Compound; Case; Method; Remark; Result
bare Ta(110); ordered monolayer of the phosphonic acid C11H25O4P (R-PO(OH)2 → RPO3H* + ½ H2, R = 11-hydroxyundecyl), 5.21 molecules per nm², 2 per cell; BEEF-vdW on rev-vdW-DF2 geometries; "this kind of calculation missed its lab check; such changes were mostly too negative"; change in work function after coating (Δφ) -1.80 eV
adsorbate-free NiAl(110); ordered monolayer of the thiol C6H6S (R-SH → RS* + ½ H2, R = phenyl), molecular coverage 3.46 nm⁻², 2 per periodic cell; r²SCAN+rVV10 on rev-vdW-DF2 geometries; "this kind of calculation missed its lab check; such changes were mostly too negative"; change in work function after coating (Δφ) -1.28 eV
Nb(110) (clean surface); ordered monolayer of the amine C8H19N (R-NH2 → RNH2*, R = octyl), molecular coverage 3.72 nm⁻², 2 per periodic cell; rev-vdW-DF2; "this kind of calculation missed its lab check; such changes were mostly too negative"; change in work function after coating (Δφ) -2.34 eV
hydroxylated monoclinic HfO2(-111), with 2.3 terminal OH and 2.3 bridging OH per nm²; ordered monolayer of the aminosilane C16H37NSi (O-H* + R-SiMe2(NMe2) → O-SiMe2R* + HNMe2, R = dodecyl), 2.29 molecules per nm², 1 per cell; rev-vdW-DF2; "this kind of calculation missed its lab check; such changes were mostly too negative"; ΔΦ (vacuum level shift, no band bending) -0.39 eV
pristine α-Al2O3(1-102); ordered monolayer of the carboxylic acid C19H38O2 (R-COOH → RCOO* + H*, R = octadecyl, H* on a surface anion), molecular coverage 4.11 nm⁻², 1 per periodic cell; optB88-vdW on rev-vdW-DF2 geometries; "this kind of calculation missed its lab check; such changes were mostly too negative"; ΔΦ (vacuum level shift, no band bending) -1.38 eV
Ni(111) (clean surface); ordered monolayer of the thiol C12H26S (R-SH → RS* + ½ H2, R = dodecyl), molecular coverage 4.81 nm⁻², 1 per periodic cell; BEEF-vdW on rev-vdW-DF2 geometries; "this kind of calculation missed its lab check; such changes were mostly too negative"; change in work function after coating (Δφ) -1.39 eV
bare Al(111); ordered monolayer of the carboxylic acid C13H10O2 (R-COOH → RCOO* + ½ H2, R = biphenyl-4-yl), 3.63 molecules per nm², 1 per cell; BEEF-vdW on rev-vdW-DF2 geometries; "this kind of calculation missed its lab check; such changes were mostly too negative; a thicker slab binds a little more weakly"; change in work function after coating (Δφ) -1.22 eV
bare Ir(111); ordered monolayer of the thiol C11H25NS (R-SH → RS* + ½ H2, R = 11-aminoundecyl), 3.93 molecules per nm², 1 per cell; optB88-vdW on rev-vdW-DF2 geometries; "this kind of calculation missed its lab check; such changes were mostly too negative; noisy by about 0.05 eV"; change in work function after coating (Δφ) -2.88 eV
clean monoclinic WO3(001); ordered monolayer of the carboxylic acid C12H22O2 (R-COOH → RCOO* + H*, R = undec-10-enyl, H* on a surface anion), molecular coverage 1.84 nm⁻², 1 per periodic cell; optB88-vdW on rev-vdW-DF2 geometries; "this kind of calculation missed its lab check; such changes were mostly too negative; protons moved, so the layer isn't quite the equation's product"; ΔΦ (vacuum level shift, no band bending) -1.26 eV
bare Mo(110); ordered monolayer of the alcohol C10H5F17O (R-OH → RO* + ½ H2, R = 1H,1H,2H,2H-perfluorodecyl), 3.58 molecules per nm², 1 per cell; rev-vdW-DF2; "this kind of calculation missed its lab check; such changes were mostly too negative"; change in work function after coating (Δφ) 0.22 eV
Rh(111) (clean surface); ordered monolayer of the phosphonic acid C11H26NO3P (R-PO(OH)2 → RPO3H* + ½ H2, R = 11-aminoundecyl), molecular coverage 4.02 nm⁻², 1 per periodic cell; r²SCAN+rVV10 on rev-vdW-DF2 geometries; "this kind of calculation missed its lab check; such changes were mostly too negative"; change in work function after coating (Δφ) -1.99 eV
Ag(111) (clean surface); ordered monolayer of the alkyne C10H18 (R-C≡CH → RCC* + ½ H2, R = octyl), molecular coverage 3.97 nm⁻², 2 per periodic cell; r²SCAN+rVV10 on rev-vdW-DF2 geometries; "this kind of calculation missed its lab check; such changes were mostly too negative"; change in work function after coating (Δφ) -1.36 eV
bare GaN(10-10); ordered monolayer of the phosphonic acid C10H6F17O3P (R-PO(OH)2 → RPO3H* + H*, R = 1H,1H,2H,2H-perfluorodecyl, H* on a surface anion), 3.04 molecules per nm², 1 per cell; BEEF-vdW on rev-vdW-DF2 geometries; "this kind of calculation missed its lab check; such changes were mostly too negative; protons moved, so the layer isn't quite the equation's product"; ΔΦ (vacuum level shift, no band bending) 2.51 eV
Co(0001) (clean surface); ordered monolayer of the carboxylic acid C8H8O2 (R-COOH → RCOO* + ½ H2, R = benzyl), molecular coverage 4.76 nm⁻², 2 per periodic cell; rev-vdW-DF2; "this kind of calculation missed its lab check; such changes were mostly too negative"; change in work function after coating (Δφ) -1.36 eV
bare rutile TiO2(110); ordered monolayer of the phosphonic acid C10H6F17O3P (R-PO(OH)2 → RPO3H* + H*, R = 1H,1H,2H,2H-perfluorodecyl, H* on a surface anion), 2.09 molecules per nm², 2 per cell; rev-vdW-DF2; "this kind of calculation missed its lab check; sensitive to the slab's thickness; such changes were mostly too negative"; ΔΦ (vacuum level shift, no band bending) -0.08 eV
adsorbate-free RuO2(110); ordered monolayer of the alcohol C4H10O (R-OH → RO* + H*, R = butyl, H* on a surface anion), molecular coverage 2.55 nm⁻², 1 per periodic cell; rev-vdW-DF2; "this kind of calculation missed its lab check; r2SCAN+rVV10's magnetism here may be an artefact; such changes were mostly too negative; without spin, though the layer may be magnetic"; change in work function after coating (Δφ) -0.97 eV
bare Cu(110); ordered monolayer of the thiol C18H38S (R-SH → RS* + ½ H2, R = octadecyl), 4.46 molecules per nm², 2 per cell; BEEF-vdW on rev-vdW-DF2 geometries; "this kind of calculation missed its lab check; without the metal adatoms that real thiolates bind; such changes were mostly too negative; a thicker slab binds a little more weakly"; change in work function after coating (Δφ) -0.49 eV
Pt(111) (clean surface); ordered monolayer of the alkyne C12H5F17 (R-C≡CH → RCC* + ½ H2, R = 1H,1H,2H,2H-perfluorodecyl), molecular coverage 3.75 nm⁻², 1 per periodic cell; BEEF-vdW on rev-vdW-DF2 geometries; "this kind of calculation missed its lab check; such changes were mostly too negative"; change in work function after coating (Δφ) -0.29 eV
Re(0001) (clean surface); ordered monolayer of the carboxylic acid C5H10O2 (R-COOH → RCOO* + ½ H2, R = butyl), molecular coverage 3.81 nm⁻², 1 per periodic cell; BEEF-vdW on rev-vdW-DF2 geometries; "this kind of calculation missed its lab check; such changes were mostly too negative"; change in work function after coating (Δφ) -1.31 eV
adsorbate-free MgO(100); ordered monolayer of the amine C10H6F17N (R-NH2 → RNH2*, R = 1H,1H,2H,2H-perfluorodecyl), molecular coverage 3.79 nm⁻², 2 per periodic cell; BEEF-vdW on rev-vdW-DF2 geometries; "this kind of calculation missed its lab check; such changes were mostly too negative"; ΔΦ (vacuum level shift, no band bending) -0.38 eV